Within HSE, a film with its surfaces parallel to the (010) planes of MgNi2Zr (around 10 Å in thickness, indices relative to the ordered structure's axes, outermost Mg exchanged for In) is found to have an electronic DOS in a window of about ±0.2 eV centered on the Fermi energy of 0.530 states/eV per atom.